DFT results

compound; symmetry; case; functional; remark; result
Mn2CoSb; F-43m, no. 216; (110) facet, film 8.3 angstroms in thickness; vdW-DF-cx; doubtful: the run may have ended in a false, metastable or unconverged electronic or spin state; work function Φ 4.51 eV
La2Ir3PtSn4; P-4m2; -; MS-PBEl; -; mean density of states in a window of roughly ±0.4 eV centred on EF 0.635 states/eV per atom
Ni2Se3; R-3c, no. 167; (0001) facet, film 5.2 angstroms in thickness; DFT (PBEsol); -; "average nearest-neighbour interatomic distance 2.279 Å; separation of the film's two opposite outermost atomic planes 2.766 Å; minimum atomic pair distance r_min 2.254 Å"
TaMo3Se8; Pmm2, no. 25; -; r²SCAN+D3(BJ); -; V/N 20.8 Å3/atom
Fe6Ge2P; P-62m, no. 189; (10-10) facet, film 10.9 angstroms in thickness; PBEsol+DMFT; -; "maximum dynamically screened moment of a d shell in the paramagnetic state 2.317 Bohr magnetons; maximum short-time (τ = 0) d-shell moment 2.598 Bohr magnetons"
K2BaMnV2O8; P-3m1; neutral Ba-on-K antisite, 28-atom cell; HISS; -; "calculated ε(lowest unoccupied) − ε(highest occupied) 2.921 eV; net μ_spin per cell 11 Bohr magnetons; maximum spin magnetic moment on a single atom 4.404 Bohr magnetons"
La4SbAs2Te; P2/m, no. 10; selenium replacing tellurium (SeTe), 1/4 substitution; DFT (PBEsol); -; substitution energy E_sub -0.67 eV
BaV2CoO8; P-3, no. 147; (10-10) facet, film 13.4 angstroms in thickness; r2SCAN meta-GGA; -; calculated bandgap energy 0.58 eV
MgZr12Al3; P4/mmm; -; HSE06 hybrid DFT; -; mean density of states in a window of roughly ±0.4 eV centred on EF 0.691 states/eV per atom
NaReO4; I41/a, no. 88; (101) facet, film 9.8 angstroms in thickness; DFT (PBEsol); -; calculated minimum direct band gap 3.713 eV
Ge3C2; Imm2, no. 44; (110) facet, film 8.1 angstroms in thickness; DFT-LDA; doubtful: it includes the strain energy of another functional's geometry; E_surf 1.94 J/m²
Sr3Au9Ag2; C2/m, no. 12; -; rVV10; -; mean density of states in a window of roughly ±0.4 eV centred on EF 0.292 states/eV per atom